Calculated properties

CmTlPo₂ (No. 166) by r2SCAN+rVV10 => electron density of states mass 1.7 m_e, effective density of conduction states at 300 K 5.7e+19 per cm³, distance to the next conduction band of its spin 0.19 eV, hole mass 0.26 m_e, hole density of states mass 0.26 m_e, effective density of valence states at 300 K 3.3e+18 per cm³
KNa₃Al₄Se₆ (No. 12) by r2SCAN+rVV10 => electron density of states mass 1.0 m_e, effective density of conduction states at 300 K 2.6e+19 per cm³, distance to the next conduction band 0.43 eV, hole mass 0.65 m_e, hole density of states mass 1.4 m_e, effective density of valence states at 300 K 4.3e+19 per cm³
Zr₂Ir₂SbAs (No. 6) by r²SCAN => electron density of states mass 0.22 m_e, effective density of conduction states at 300 K 2.6e+18 per cm³, distance to the next conduction band 0.58 eV, hole mass 0.57 m_e, hole density of states mass 1.8 m_e, effective density of valence states at 300 K 6e+19 per cm³
RbFe(HPO₃)₂ (No. 186) by r2SCAN+U => electron density of states mass 12 m_e, effective density of conduction states at 300 K 1e+21 per cm³, distance to the next conduction band of its spin 0.00 eV, hole mass 2.1 m_e, hole density of states mass 3.9 m_e, effective density of valence states at 300 K 1.9e+20 per cm³
orthorhombic CdP₂ by r²SCAN => electron density of states mass 1.5 m_e, effective density of conduction states at 300 K 4.6e+19 per cm³, distance to the next conduction band 0.00 eV, hole mass 0.64 m_e, hole density of states mass 1.1 m_e, effective density of valence states at 300 K 2.8e+19 per cm³
Cs₂K₃CuAs₂ (No. 194) by r2SCAN+rVV10 => electron density of states mass 0.30 m_e, effective density of conduction states at 300 K 4.2e+18 per cm³, distance to the next conduction band 0.43 eV, hole mass 1.6 m_e, hole density of states mass 3.8 m_e, effective density of valence states at 300 K 1.8e+20 per cm³
RuXeF₇ (No. 14) by r2SCAN+rVV10 => electron density of states mass 25 m_e, effective density of conduction states at 300 K 3.1e+21 per cm³, distance to the next conduction band of its spin 0.00 eV, hole density of states mass 33 m_e, effective density of valence states at 300 K 4.8e+21 per cm³, distance to the next valence band of its spin 0.00 eV
Ba2CeInS5 (Cmc21) by r2SCAN+rVV10 => electron density of states mass 0.41 m_e, effective density of conduction states at 300 K 6.7e+18 per cm³, distance to the next conduction band of its spin 0.49 eV, hole density of states mass 23 m_e, effective density of valence states at 300 K 2.8e+21 per cm³, distance to the next valence band of its spin 0.00 eV
Cs₂Mg(SCN)₄·2H₂O (No. 15) by r2SCAN+rVV10 => electron density of states mass 3.5 m_e, effective density of conduction states at 300 K 1.6e+20 per cm³, distance to the next conduction band 0.17 eV, hole mass 21 m_e, hole density of states mass 17 m_e, effective density of valence states at 300 K 1.7e+21 per cm³
Ca₂PtO₄ (No. 61) by r²SCAN => electron density of states mass 4.4 m_e, effective density of conduction states at 300 K 2.3e+20 per cm³, distance to the next conduction band 0.00 eV, hole mass 2.2 m_e, hole density of states mass 2.2 m_e, effective density of valence states at 300 K 8e+19 per cm³
Ca₁₀(O₂)(PO₄)₆ (No. 147) by r²SCAN => electron density of states mass 2.5 m_e, effective density of conduction states at 300 K 1e+20 per cm³, distance to the next conduction band 2.19 eV, hole density of states mass 25 m_e, effective density of valence states at 300 K 3.2e+21 per cm³, distance to the next valence band 0.00 eV
La₂AgScSe₅ (No. 36) by r2SCAN+rVV10 => electron density of states mass 1.1 m_e, effective density of conduction states at 300 K 2.8e+19 per cm³, distance to the next conduction band 0.38 eV, hole mass 0.51 m_e, hole density of states mass 0.63 m_e, effective density of valence states at 300 K 1.3e+19 per cm³
Na₆PbO₅ (No. 107) by r²SCAN => electron density of states mass 0.37 m_e, effective density of conduction states at 300 K 5.8e+18 per cm³, distance to the next conduction band 3.56 eV, hole mass 4.0 m_e, hole density of states mass 4.7 m_e, effective density of valence states at 300 K 2.6e+20 per cm³
C₄H₁₂Br₄CuN₂ (No. 15) by r2SCAN+rVV10 => electron density of states mass 21 m_e, effective density of conduction states at 300 K 2.4e+21 per cm³, distance to the next conduction band of its spin 3.72 eV, hole mass 7.8 m_e, hole density of states mass 9.6 m_e, effective density of valence states at 300 K 7.4e+20 per cm³
TeSe₂ (No. 166) by r2SCAN+rVV10 => electron density of states mass 0.099 m_e, effective density of conduction states at 300 K 7.8e+17 per cm³, distance to the next conduction band 0.92 eV, hole mass 0.60 m_e, hole density of states mass 2.4 m_e, effective density of valence states at 300 K 9.5e+19 per cm³
Cs₃Re₃S₄I₄ (No. 225) by r2SCAN+rVV10 => electron density of states mass 4.5 m_e, effective density of conduction states at 300 K 2.4e+20 per cm³, distance to the next conduction band 0.00 eV, hole mass 14 m_e, hole density of states mass 12 m_e, effective density of valence states at 300 K 1e+21 per cm³
Co₂IrO₆ (No. 136) by r2SCAN+U => electron density of states mass 5.7 m_e, effective density of conduction states at 300 K 3.4e+20 per cm³, distance to the next conduction band of its spin 0.00 eV, hole mass 2.5 m_e, hole density of states mass 6.1 m_e, effective density of valence states at 300 K 3.7e+20 per cm³
Fr₂NaGaP₂ (No. 72) by r2SCAN+rVV10 => electron density of states mass 0.24 m_e, effective density of conduction states at 300 K 2.9e+18 per cm³, distance to the next conduction band 0.18 eV, hole mass 1.4 m_e, hole density of states mass 6.4 m_e, effective density of valence states at 300 K 4e+20 per cm³
NaPb₂NpBr₈ (No. 10) by r2SCAN+rVV10 => electron density of states mass 12 m_e, effective density of conduction states at 300 K 1.1e+21 per cm³, distance to the next conduction band of its spin 0.04 eV, distance to the conduction bottom of the other spin 0.45 eV, hole mass 8.4 m_e, hole density of states mass 6.4 m_e
Ba₂BiNbO₆ (No. 12) by r²SCAN => electron density of states mass 0.66 m_e, effective density of conduction states at 300 K 1.4e+19 per cm³, distance to the next conduction band 0.21 eV, hole mass 0.43 m_e, hole density of states mass 0.84 m_e, effective density of valence states at 300 K 1.9e+19 per cm³
La5B4N9 (Pbcm) by r²SCAN => electron density of states mass 1.9 m_e, effective density of conduction states at 300 K 6.5e+19 per cm³, distance to the next conduction band 0.00 eV, hole mass 2.7 m_e, hole density of states mass 2.5 m_e, effective density of valence states at 300 K 9.9e+19 per cm³
TiFeRhAl (No. 216) by r²SCAN => electron density of states mass 5.5 m_e, effective density of conduction states at 300 K 3.2e+20 per cm³, distance to the next conduction band 0.00 eV, hole mass 0.36 m_e, hole density of states mass 0.99 m_e, effective density of valence states at 300 K 2.5e+19 per cm³
Ca₂InAlSe₅ (No. 36) by r2SCAN+rVV10 => electron density of states mass 1.1 m_e, effective density of conduction states at 300 K 3e+19 per cm³, distance to the next conduction band 0.28 eV, hole mass 1.4 m_e, hole density of states mass 2.9 m_e, effective density of valence states at 300 K 1.2e+20 per cm³
C₃₄H₄₂Si₄ (No. 2) by r2SCAN+rVV10 => electron density of states mass 2.8 m_e, effective density of conduction states at 300 K 1.2e+20 per cm³, distance to the next conduction band 1.34 eV, hole mass 6.0 m_e, hole density of states mass 4.5 m_e, effective density of valence states at 300 K 2.4e+20 per cm³